Simulation summary

Ga1 N1, aluminum-vacancy pair ($\mathrm{Al_{Ga}}$–$\mathrm{V_{Ga}}$), charge 0, spin 3/2, about Cs symmetry, nucleus: N with 3 Ga at 1.91 to 1.92 Å, 3.49 Å from the atom with the most spin / r2SCAN on HSE06 geometries (remark: in a test radical the isotropic part was over 25% off the all-electron value) / isotropic hyperfine parameter A$_{iso}$ of ¹⁴N: 18.2 MHz / nitrogen-14 anisotropic hyperfine parameter (A∥ − a)/2: 10.3 MHz
low-density a-InGaZnO$_4$ (ρ = 4.75 g/cm³), O atom (bonded to 1 In, 1 Ga and 1 Zn; 3.49 Å from the defect) at an O vacancy (charge +2; the missing O was bonded to 1 In, 1 Ga and 1 Zn; nearest metals Zn at 1.9 Å, In at 2.2 Å, Ga at 2.5 Å, Ga at 3.2 Å and Ga at 3.3 Å) / r2SCAN (remark: such values missed their lab check; a learned potential made the glass) / ¹⁷O C_Q: 4.54 MHz / electric field gradient asymmetry parameter: 0.35